First-principles data

crystal & case & theory & remark & activation barrier (from the adsorbed state) [eV] & transition-state energy (relative to the separated reactants) [eV] & reverse barrier (from the adsorbed products) [eV] & overall barrier (largest rise from any state to a later one, desorption included) [eV] \\
\hline
α-cristobalite SiO2(101) with 2.4 OSiMe3 and 2.4 OH per nm² & reaction O-H* + ZnEt2 → O-ZnEt* + C2H6 (first ligand exchange), 1.63 nm² cell & HSE06-D3(BJ)//r2SCAN+rVV10 & r2SCAN+rVV10 missed its lab check on barriers & 0.91 & 0.19 & 1.82 & 0.91 \\